Compound  Space group  System  Functional  Remark  Result
hydroxylated bixbyite In2O3(111) slab with 3.4 OH_br per nm² plus 1.1 adsorbed HCl per nm²  -  surface unit cell of 1.78 nm²  r²SCAN+rVV10  a rebuilt layer, which a real surface needn't reach  change in the vacuum level from the unmodified surface, with potentials aligned deep in the slab 0.70 eV
hafnium ad-atom on a single freestanding sheet of 2H-phase WS2  -  -  HSE  the same atoms are lower as another defect; such values missed their lab check  transition level ε(+/0) measured from the VBM 1.60 eV; transition level ε(+/0) measured down from the CBM 0.76 eV; vacuum-referenced (+1/0) charge transition level -4.51 eV; transition level ε(0/-) measured from the VBM 2.41 eV; transition level ε(0/-) measured down from the CBM -0.04 eV; vacuum-referenced (0/-1) charge transition level -3.71 eV
platinum-electrode stack, Pt(111)/a-HfO2/Pt(111), with one oxygen vacancy  -  interface 1, a-HfO2 side, 5.6 Å from the electrode's surface plane, site bonded to 3 Hf, 9.9×10¹³ /cm²  r²SCAN  one site in one model; only metastable here  charge state q(EF = EF,electrode) 2 e; Bader charge transfer from defect to electrode, in electrons gained by the electrode 0.88; minimum Hf–Hf separation across the vacancy 3.34 angstrom
reaction Ti(CH3CH(CH3)O)4(NH2)* → Ti(CH3CH(CH3)OH)(CH3CH(CH3)O)3(NH)* on N/Ti-terminated TiN(100)  -  -  rev-vdW-DF2  this method missed its lab check  activation energy (Ea) relative to the adsorbed reactant state 1.60 eV
the gas-phase dissociative electron attachment e⁻ + NbI3 → NbI2 + I⁻  -  -  B2GP-PLYP-D3(BJ)//ωB97X-D3(BJ)  not checked against measurements  thermodynamic threshold energy at 0 K 0.17 eV
zinc-blende AlP  F-43m  Co on Al's site  HSE  less sure for a partly filled d or f shell; this method missed its lab check  transition level ε(0/-) measured from the VBM 0.53 eV; transition level ε(0/-) measured down from the CBM 1.76 eV
Ni2ScAl  Fm-3m  -  GGA-PBEsol  not checked against measurements  product of bulk resistivity and electron mean free path, ρ₀λ, for constant mean free path 8.87 ×10⁻¹⁶ Ω m²
ZrO2 (monoclinic, (001) orientation) on SiO2 (amorphous)  -  model's only Zr atom bonded to five O in the monoclinic ZrO2 in a stack  PBEsol on HSE06 geometries  atoms' shifts narrowly missed their lab check; one small model of the interface  initial-state Zr 3d binding-energy shift (relative to the mean line inside the monoclinic ZrO2) -0.27 eV
uncovered (111) face of copper  -  Cl atom (in CCl2; bonded to C, and to Cu of the surface; one of 2 alike) of reacted CCl4 (split into CCl2 (on Cu) and 2 × Cl (on Cu)), 1.14 nm⁻² coverage  r²SCAN ΔSCF on r²SCAN+rVV10 geometries  not checked against measurements; other products may be lower  ΔBE(Cl 2p3/2) vs. Cl bonded to C in CCl4(g) (adsorbate-free surface work function Φ added) -2.36 eV; Cl 2p3/2 initial-state shift vs. C-bound Cl in CCl4(g), adsorbate-free surface work function added 1.00 eV; Cl 2p3/2 final-state shift (screening part only) vs. C-bonded Cl in CCl4(g), after adding the adsorbate-free surface work function -3.36 eV
amorphous SiO2 with a surface OH concentration of 4.1 per nm²  -  reaction O-SiH2(NHtBu)* + H2O → O-SiH2(OH)* + tBuNH2 (co-reactant's ligand exchange; following O-H* + SiH2(NHtBu)2 → O-SiH2(NHtBu)* + tBuNH2; the grafted Si is bonded to one O of the surface), surface cell area 1.45 nm²  transition-state theory on RPBE//r²SCAN+rVV10  r2SCAN+rVV10 missed its lab check on barriers; a higher saddle may lie on the way; one patch of a glass that a learned potential made  log10 of the number of barrier crossings per second per free site from the gas at 1 Torr, 100 °C -0.2; log10 of the number of barrier crossings per second per free site from the gas at 1 Torr, 200 °C 0.4; log10 of the number of barrier crossings per second per free site from the gas at 1 Torr, 300 °C 0.9; log10 of the number of barrier crossings per second per free site from the gas at 1 Torr, 400 °C 1.2
gaseous NHF⁺  -  singlet, cation of: fluorohydridonitrogen  ωB97X-D3(BJ)  a ground state's spin is unsure  zero-point energy 0.366 eV
the gas-phase reaction As(OtBu)3 + NH3 → As(NH2)(OtBu)2 + tBuOH  -  -  transition-state theory on ωB97M-V//PBE0-D3(BJ)  not checked against measurements; the barrier from the reactants' complex may be much higher  decadic logarithm of the rate per molecule (s⁻¹) at T = 200 °C with 100 Pa of the co-reactant -15.4; decadic logarithm of the rate per molecule (s⁻¹) at T = 300 °C with 100 Pa of the co-reactant -12.4; decadic logarithm of the rate per molecule (s⁻¹) at T = 400 °C with 100 Pa of the co-reactant -10.2
substrate-free 1L-InSe with one adsorbed Y atom  -  -  dielectric-dependent range-separated hybrid r²SCAN  a further charge may be stable  favored charge state with the Fermi energy at the gap centre 1 e; highest stable charge state 2 e; minimum stable defect charge q_min -1 e
OH-terminated amorphous HfO2 (6.7 OH nm⁻²)  -  reaction O-H* + Hf(NMe2)4 → O-Hf(NMe2)3* + HNMe2 (Hf(NMe2)4 = tetrakis(dimethylamido)hafnium) at a full inhibitor layer of hexanethiol (bound by HexSH + OH* → C6H13S* + H2O; 4.2 per nm²), less one molecule per cell,, 1.19 nm² surface unit cell  r²SCAN+rVV10  an unconfirmed saddle; one patch of a glass that a learned potential made  Bader partial charge on the reacting O atom in the transition-state structure -1.27 e; Bader partial charge on the reacting H atom in the transition-state structure 0.58 e; Bader partial charge on the reacting Hf atom in the transition-state structure 2.42 e; Bader partial charge on the reacting N atom in the transition-state structure -1.24 e
the reaction CH4* → CH3* + H* on Mo(321) precovered with 5.4 C per nm²  -  1.11 nm² cell  r²SCAN+rVV10//rev-vdW-DF2  the same calculation in rev-vdW-DF2 missed its lab check on clean surfaces' barriers; the layer has a lower arrangement that the search missed; the surface itself rearranges; counts from the reactant's rearranged layer; it binds differently on the clean surface  ETS(covered) − ETS(clean), both relative to the gas phase -0.30 eV
pair of W(110) electrodes separated by amorphous HfO2  -  O atom (bonded to 2 Hf at 1.98 to 2.00 Å and 1 W at 2.12 Å; 2.2 Å into the amorphous HfO2 from the electrode's outer plane) in a stack  PBEsol ΔSCF on r²SCAN geometries  atoms' shifts narrowly missed their lab check; one small model of the interface; the stack has a lower, rebuilt form; the oxide's binding energies are probably too high  XPS binding energy of O 1s with respect to the Fermi level, calibrated to a single experimental line 531.12 eV
clean (0001) facet of Ru  -  reaction Hf(NEtMe)4 → C12H31HfN4* + H* (by C-H scission; Hf(NEtMe)4 = tetrakis(ethylmethylamido)hafnium) at a full inhibitor layer of 3-hexyne (bound by hexyne → C6H9* + ½ H2; 3.2 per nm²), less one molecule per cell,, 1.57 nm² supercell, gas pressure 10 Pa  transition-state theory on rev-vdW-DF2//r²SCAN+rVV10  not checked against measurements; a product has no bond to the surface, and might desorb; an unconfirmed saddle; with estimated vibrations  decadic logarithm of the reverse reaction rate constant, k in s⁻¹, at 250 °C 8.9
the gas-phase dissociative ionization e⁻ + GaH2 → GaH⁺ + H + 2 e⁻  -  -  ωB97M-V//ωB97X-D3(BJ)  not checked against measurements  thermodynamic threshold energy at 0 K 10.07 eV
anatase TiO2 co-doped with 2 Ga and 1 Mo on Ti sites per 8 formula units  -  most stable ordering identified (Cm), optimized at zero stress  HSE06 on r²SCAN+rVV10 geometries  not checked against measurements  computed band gap 3.66 eV
reactant complex of the gas-phase protolysis RhCp(CO)2 + HCOOH → Rh(HCOO)(CO)2 + CpH  -  S = 0  r²SCAN-D4//ωB97X-D3(BJ)  not checked against measurements  H(298 K) − ΣH(free reactants, 298 K) -30.1 kJ/mol
a-InGaZnO4 (cooling rate 270 K/ps)  -  O atom (bonded to 3 In and 1 Zn; 3.07 Å from the defect) at an O vacancy (charge 0; the missing O was bonded to 2 In, 1 Ga and 1 Zn; nearest metals Ga at 1.6 Å, In at 1.9 Å, Zn at 2.0 Å, In at 2.3 Å and In at 3.6 Å)  LAK on r²SCAN geometries  such values missed their lab check; a learned potential made the glass  ¹⁷O quadrupole coupling constant (C_Q) 3.23 MHz
MgO  -  fluorine–hydrogen complex (F(O)–H(i)), charge 0, atom: Mg with 1 F at 1.89 Å and 5 O at 2.00 to 2.15 Å, 1.9 Å from the defect  PBEsol ΔSCF on r²SCAN geometries  such values missed their lab check, which had only other elements; the frozen core may make Mg's shifts 10 to 20% too large  ΔBE(Mg 2p) vs. defect-free bulk 0.15 eV
clean α-Al2O3(0001) surface  -  ordered monolayer of the thiol C11H25NS (R-SH → RS* + H*, R = 11-aminoundecyl, H* on a surface anion)  optB88-vdW on rev-vdW-DF2 geometries  not checked against measurements; a small difference, which magnifies errors  reaction energy ΔEr per molecule inserted into the monolayer (from 2.56 to 3.41 molecules/nm², negative if downhill) -2.8 eV; reaction energy ΔEr per molecule inserted into the monolayer (from 3.41 to 5.11 molecules/nm², negative if downhill) -2.8 eV
reaction Rh(cod)(Cp)* + O* → Rh(cyclo[CCHCHCHCH])(cod)* + OH* on Rh(111)  -  cod: 1,5-cyclooctadiene  r²SCAN+rVV10//rev-vdW-DF2  this method puts whole depositions too far uphill; the slab's lower magnetic state isn't used  reaction energy E_rxn, non-interacting separate adsorbates -1.80 eV